Calculated properties

chalcopyrite CuAlS2 (-1% [001] uniaxial strain) was studied in LDA, where its strain energy per atom equals 0.339 meV atom⁻¹ and its axial stress under uniaxial loading (tensile positive) equals -0.609 GPa.
Within PBEsol, CsCl-type SnSb (space group Pm-3m) is found to have a formation energy per atom of 0.06 eV atom⁻¹.
Within PBE+D3(BJ), Bi3SbTe6 (space group R3m) (biaxially strained by -1.6% in the (0001) plane) (remark: doubtful: the gap is so narrow that the bands may be inverted) is found to have a hole conductivity effective mass (directional harmonic mean) of 0.053 m_e.
Within PBE, Cs2SeBr6 (space group Fm-3m) (remark: doubtful: it includes the strain energy of another functional's geometry) is found to have a formation energy per atom of -1.06 eV atom⁻¹.